1. (10-10)-oriented GdPdSb surface (space group P6_3mc, hexagonal), 15.8 Å thin film: r²SCAN total magnetic moment per atom 2.34 μ_B/atom
2. (100)-oriented Co3Ni surface (space group I4/mmm, tetragonal), 7.0 Å thin film: r²SCAN near-Fermi-level density of states (DOS, window half-width ≈ 0.2 eV) 0.889 states/eV per atom, DOS spin polarization near EF -69.66 %, largest single-site spin moment (m_max) 2.086 μB
3. gamma-trititanium pentaoxide, P substituting for O (P_O) (site 1 of 3), 1 of 20 replaced: LDA (remark: doubtful: it includes the strain energy of another functional's geometry) ΔE_sub 6.39 eV
4. (100)-oriented B19 MoRh surface, 11.0 Å thin film: HSE06 calculated Eg 0.00 eV [experiment: bulk MoRh (phase not stated): band gap = 0 eV (a metal, no gap)]
5. RuPt4Pd (space group P4/mmm, tetragonal): LDA near-Fermi-level density of states (DOS, window half-width ≈ 0.2 eV) 1.381 states/eV per atom
6. (10-11)-oriented Li2CeN2 surface (space group P-3m1, trigonal), 8.0 Å thin film: GGA-PBEsol electron affinity (EA) 1.94 eV
7. Y3ScGa2Se6 (space group Cm): MACE-MPA-0 (machine-learned potential) transverse acoustic velocity vT in polycrystalline form 2.310 km/s, Debye temperature from elastic wave velocities 263.6 K
8. TiNiZnIn (space group F-43m, cubic), neutral vacant Zn site (Va_Zn), pure-element reservoirs, 32-atom supercell: GAM (remark: doubtful: it includes the strain energy of another functional's geometry) defect formation energy 0.55 eV